Calculated properties

DFT-r2SCAN gives Sb substituting for Se (site 6 of 6) in SnPt3S2Se6 (P3m1) (1 in 24) a density of states N(E) averaged over approximately EF ± 0.4 eV of 0.161 states/eV per atom.
DFT-PBEsol predicts that a neutral W vacancy defect in MoW₂Si₆ (C222) (36-atom supercell, referenced to the pure elements) has a ΔEf of 2.45 eV.
DFT-PBE predicts that a NiPdB(100) slab (Pmn2₁) (4.6-Å-thick slab) has an average nearest-neighbor distance ⟨dNN⟩ of 1.974 Å, a slab thickness between the outermost nuclei of 3.206 Å and a shortest interatomic contact of 1.907 Å.
DFT-PBE predicts that tetrarooseveltite (BiAsO₄) has an enthalpy of formation of -1.23 eV atom⁻¹. Experimentally, BiAsO4 (phase not stated) has a formation enthalpy of -795.21 kJ/mol (298.15 K).